Q: What does RPBE give for Ti_Al at the (101)[010] symmetric tilt grain boundary in θ-CuAl2 (one solute atom per 0.92 nm²) (remark: not checked against measurements; a lower structure of the clean boundary exists)?
A: The energy of the solute at its most stable segregation site minus that on a substitutional site in bulk CuAl2 is -0.14 eV.